Formula & Symmetry & Method & Bulk elastic modulus [GPa] \\
\hline
Pt3Te2Se4 & Cm, no. 8 & rVV10 & 56 \\
In2Ga2AsBi3 & Pmm2, no. 25 & PBEsol & 43 \\